Task: estimate the rev-vdW-DF2 result for a neutral Ge vacancy in Sc3Ir3Ge2Si (P31m) (27-atom cell, from the pure elements) (remark: doubtful: it includes the strain energy of another functional's geometry).
Answer: ΔE_f 3.25 eV

Task: estimate the GGA-PBEsol result for the (100) surface plane of baryte (BaSO4) (film thickness 4.4 Å).
Answer: surface energy 0.38 J m-2